- two-atom system of uncharged Si and Zn in free space, lowest-energy electronic solution found, vs. two non-interacting atoms: scalar-relativistic r2SCAN (remark: not checked against measurements) interaction energy at a separation of 0.5 Å 819.2 eV, interaction energy at a separation of 0.6 Å 479.1 eV, interaction energy at a separation of 0.7 Å 278.1 eV, interaction energy at a separation of 0.8 Å 161.1 eV, interaction energy at a separation of 0.9 Å 96.94 eV, interaction energy at a separation of 1 Å 60.95 eV
- wurtzite AlN in P63mc, vacancy of Al, charge -1, spin 1, about Cs symmetry, nucleus: Al with 4 N at 1.86 to 1.90 Å, 1.89 Å from the atom with the most spin: hybrid DFT (HSE06) (remark: the isotropic part lacks core polarization) principal ²⁷Al hyperfine coupling of smallest magnitude -11.3 MHz, intermediate-magnitude principal value of the ²⁷Al hyperfine tensor -13.0 MHz, largest-magnitude principal value of the ²⁷Al hyperfine tensor -13.0 MHz